{"compound": "tetragonal U2Ni2Sn", "space_group": "#127", "system": "(100) slab, film thickness 6.7 Å", "method": "MACE-MPA-0 (machine-learned potential)", "surface energy [J/m2]": 1.58}